zinc-blende GaN, temperature: 300, grain: 2 by Boltzmann equation in the hybrid HSE06 → average κL at 300 K (HSE06, BTE) 226.42 W/(m K), LTC in the most thermally resistive direction at 300 K from the phonon Boltzmann equation at the HSE06 level 226.42 W/(m K), ratio of κL along the most conductive direction to that along the least conductive at 300 K (Boltzmann transport, HSE06) 1.00, mean frequency-normalised phonon linewidth at 300 K from HSE06 Boltzmann transport 0.16 %, proportion of lattice thermal conductivity due to interband phonon tunnelling at 300 K (Boltzmann transport, HSE06) 0.59 %, average lattice thermal conductivity at 300 K for a grain size of 2 nm (BTE, HSE06) 3.34 W/(m K) [observed: GaN (wurtzite, P63mc): thermal conductivity 2.2 W/(cm K) (300 K)]
Y4BiPdSe3 [R3m], (0001) surface by r2SCAN+rVV10 → surface energy γ 0.8 J/m^2
kyanite (Al2SiO5) [P-1, no. 2], temperature: 300, mass of: O, mass: 4.0 by Boltzmann equation in r2SCAN, with O's mass set to 4 → wave-like tunneling fraction of the lattice thermal conductivity at 300 K from the Boltzmann transport equation in r2SCAN with the mass of one element altered 1.14 %, r2SCAN BTE 4ph share of heat-carrying phonon scattering at T = 300 K with mass substitution on one element 2.0 %, mean free path Λ50 at which the normalized cumulative κ_lat reaches 0.5 (r²SCAN BTE, one element's mass modified, T = 300 K) 195.7 nm, lattice thermal conductivity along the a axis at 300 K from the Boltzmann transport equation in r2SCAN with the atomic mass of one element changed 38.67 W/(m K), r2SCAN lattice thermal conductivity κ_lat in the b direction at 300 K from the Boltzmann transport equation with one element's mass altered 43.93 W/(m K), r²SCAN Boltzmann transport lattice thermal conductivity κ_lat along c at 300 K with an artificial mass for one element 44.07 W/(m K)
zinc-blende MnS by HSE06 → theoretical minimum direct band gap 3.34 eV
ZnAlAsSe [P3m1, no. 156] by HSE06 → theoretical minimum direct band gap 1.87 eV, theoretical band gap with SOC 1.77 eV
CdAlSiAs3 [Cm, no. 8] by r2SCAN+rVV10 → volume 23 Å^3/atom
ZrSeS2 [P2_1/m, no. 11] by r2SCAN+rVV10 → G-modulus 27 GPa, modulus of elasticity 67 GPa
Ta2O3F3 [I2_13, no. 199] by r2SCAN → current spin polarisation (positive for majority spin) 96 %, lowest plasma frequency ωp along any direction 2.33 eV, maximum directional plasma frequency ωp,max 2.33 eV, ρλ figure of merit 36.8 10⁻¹⁶ Ω m², best-axis resistivity scaling figure of merit ρ0 × λ 36.8 10⁻¹⁶ Ω m², ρλ along the worst axis 36.8 10⁻¹⁶ Ω m²
KZnInAs2 [Pnma, no. 62], (010) surface by r2SCAN+rVV10 → surface energy γ 0.6 J/m^2
rutile TiO2 [P42/mnm] by G0W0@r2SCAN → theoretical Eg,dir − Eg (G0W0, no excitonic effects) 0.03 eV
Sr2Ru3O8 [C2/m] by r2SCAN → lowest zone-center optical phonon frequency 110 1/cm
Co3SnGe2 [P-62m, no. 189] by r2SCAN → K0 160 GPa
SiC [Pbca, no. 61] by G0W0@r2SCAN, with spin-orbit coupling where it matters, averaged at 300 K, over all directions → average hole effective mass (G0W0) 0.82 m_e [observed: SiC (phase not stated): hole mass 1 m_e]
Tc3Ge [P63/mmc], no spin by r2SCAN → volumetric mass density 10.75 g/cc, energy of cohesion 5.60 eV atom⁻¹, N(EF) 1.143 per eV per atom
La7Te8 [Cmcm, no. 63] by r2SCAN+rVV10 → magnetization M 0.0 μB per atom
Ca2H2Te [I4/mmm], (103) surface by r2SCAN → surface energy γ 0.5 J/m^2